DFT results

Compound & Symmetry & Method & Result \\
\hline
InHf$_2$P & R3m, rhombohedral & r2SCAN & unscreened plasma energy of free electrons 3.70 eV; least unscreened plasma energy over polarisations 3.19 eV; lowest plasmon 17.72 eV; sunlight absorbed by an opaque piece 48 %; daylight through a 10 nm film 24 %; width of hyperbolic range 0.00 eV \\
C11H8AgN5O3 & P-1 & r²SCAN + spin-orbit coupling & valence spin splitting 0.00 meV; valence spin splitting coefficient α 0.00 eV Å; conduction spin splitting 0.00 meV; conduction spin splitting coefficient α 0.00 eV Å \\